Simulation summary

At the HSE06+D3 level, Hf<sub>4</sub>SnS<sub>9</sub>Se (P3m1, #156) (under 6 GPa) shows a volume per atom of 20 Å^3/atom. According to r2SCAN+D3(BJ), AgAuGa<sub>2</sub>O<sub>4</sub> (C2, #5) has a crystal density of 6.937 g/cm^3, an average nearest-neighbor distance ⟨d<sub>NN</sub>⟩ of 1.916 Å, a lattice constant a of 6.910 Å, a cell parameter along the b axis of 7.065 Å, a cell parameter along the c axis of 5.494 Å and a lattice angle β of the conventional cell of 114.9 deg. According to PET-OMAD-S (machine-learned potential), AuAg2Bi4 (C2/m) has an enthalpy of formation of 0.0 eV/atom. At the r²SCAN level, NiSi2P3 (Imm2) (-1.5% uniaxial strain along [001]) shows a maximum first-shell bond length around silicon of 2.267 Å and an average transverse strain of 0.512 %.